{"formula": "bare Cr2O3(01-12)", "case": "top Cr atom (originally bonded to 5 O) carrying 2 hfac (the surface has 2 H on its O atoms), 1.32 nm² cell", "xc": "r2SCAN+rVV10", "remark": "a state may be metastable; crowded by its periodic images", "Bader atomic charge of Cr [e]": 1.88, "total Bader charge of the ligands [e]": -1.56, "Cr atom outward displacement [angstrom]": 1.20, "shortest bond distance from the Cr atom to the surface [angstrom]": 1.90, "remaining surface coordination of the Cr atom, ligands excluded": 3}